crystal, space group, method, remark, ΔE_mix vs. Pmm2 W2MoReS8 and Pmm2 Ti2MoReS8 [meV atom⁻¹]
MoReS8TiW, "Pmm2, #25", revPBE, doubtful: it includes the strain energy of another functional's geometry, -61.38